PBEsol on HSE06 geometries gives substitutional boron on the magnesium site adjacent to substitutional sodium on the magnesium site in MgO (charge +1, spin 1/2, about C1 symmetry, nucleus: Mg with 6 O at 2.02 to 2.15 Å, 2.02 Å from the atom with the most spin) a site spin magnetisation (Voronoi-cell integration) of -0.003 electrons.

HSE06 gives Ru on Ge's site in diamond-cubic Ge (Fd-3m) (at the measured lattice, charge -1, spin 1/2, about C3v symmetry, nucleus: Ge with 1 Ru at 2.37 Å and 3 Ge at 2.45 Å, 2.37 Å from the atom with the most spin) (remark: sensitive to the k-mesh) a site spin magnetisation (Voronoi-cell integration) of 0.083 electrons, a s-projected spin magnetization within the atom's PAW sphere of 0.012 electrons and an integrated p spin density inside the atomic PAW sphere of 0.022 electrons.

DD-PBE0 on HSE06 geometries gives B on C's site next to B on C's site in 3C-SiC (F-43m) (3C polytype, charge -1, spin 1/2, about C2v symmetry, nucleus: Si with 3 C at 1.89 to 1.91 Å and 1 B at 1.96 Å, 1.96 Å from the atom with the most spin, mean of 2 alike) a site spin magnetisation (Voronoi-cell integration) of 0.063 electrons.

DD-PBE0 on HSE06 geometries predicts that substitutional titanium on the hafnium site adjacent to interstitial lithium in baddeleyite-type HfO2 (charge 0, spin 1/2, about C1 symmetry, nucleus: Hf with 7 O at 2.04 to 2.25 Å, 3.37 Å from the atom with the most spin) has a site spin magnetisation (Voronoi-cell integration) of 0.002 electrons.

PBEsol on HSE06 geometries gives substitutional carbon on the oxygen site adjacent to interstitial copper in α-quartz SiO2 (P3_221, trigonal) (charge +2, spin 1/2, about C1 symmetry, nucleus: Si with 3 O at 1.59 to 1.60 Å and 1 C at 1.85 Å, 1.85 Å from the atom with the most spin) (remark: may be spin-contaminated) a site spin magnetisation (Voronoi-cell integration) of 0.014 electrons.

HSE06 predicts that substitutional nitrogen on the oxygen site adjacent to substitutional nitrogen on the oxygen site in C-type Y2O3 (charge +2, spin 1, about C2 symmetry, nucleus: Y with 4 O at 2.18 to 2.21 Å and 2 N at 2.36 Å, 2.36 Å from the atom with the most spin) has a site spin magnetisation (Voronoi-cell integration) of 0.067 electrons, a s-projected spin magnetization within the atom's PAW sphere of -0.003 electrons, an integrated p spin density inside the atomic PAW sphere of 0.028 electrons, an integrated d spin density inside the atomic PAW sphere of 0.058 electrons and a f-projected spin magnetization within the atom's PAW sphere of 0.012 electrons.

HSE06 gives substitutional aluminum on the zirconium site adjacent to substitutional tantalum on the hafnium site in HfZrO4 (Pc, monoclinic) (polar orthorhombic phase, Hf and Zr in alternate (001) planes, charge -1, spin 1/2, about C1 symmetry, nucleus: Hf with 7 O at 2.09 to 2.32 Å, 3.42 Å from the atom with the most spin) a site spin magnetisation (Voronoi-cell integration) of 0.008 electrons and an integrated d spin density inside the atomic PAW sphere of 0.007 electrons.

PBEsol on HSE06 geometries predicts that sulfur on a lattice site adjacent to interstitial fluorine in Si (charge 0, spin 1/2, about Cs symmetry, nucleus: Si with 4 Si at 2.36 to 2.37 Å, 5.88 Å from the atom with the most spin, mean of 3 alike) (remark: probably depends on the cell's size; sensitive to the k-mesh) has a site spin magnetisation (Voronoi-cell integration) of 0.006 electrons.